Compound, Symmetry, Case, Method, Result
Mg₈SSe₇, P3m1, "biaxial ε∥ = -1.5%, (0001) plane", PET-OMat-S (machine-learned potential), V/N 26.0 Å^3/atom
Sr2Ca2AsBiO, I4mm, +3% biaxial strain in the (110) plane, HSE06+BSE, median photon energy of the optical transitions 3.385 eV